Computed values

Crystal & Symmetry & Functional & Result \\
\hline
BCHf2 & Cmcm & r²SCAN & density of states at the Fermi level with spin-orbit coupling 0.28 per eV per atom; cohesion energy calculated with SO coupling 7.40 eV/atom \\
Br2I4K2Pu & C2/m & r²SCAN+rVV10 & atomic volume 39.7 Å^3/atom \\
Na2Zr(OH)6 & P-3 & r²SCAN+rVV10 & atomic volume 9.4 Å^3/atom \\
Th3AlC3 & P4/mmm & r²SCAN & Fermi-level density of states 0.30 per eV per atom \\